Computed values

1. the reactant complex of the gas-phase protolysis Pt(CH3)(OH)(CO)2 + H2O → Pt(OH)2(CO)2 + CH4, singlet: ωB97X-D3(BJ) H-C distance (bond that the reaction forms) 4.16 Å, H-C Mayer bond order (bond that the reaction forms) 0.00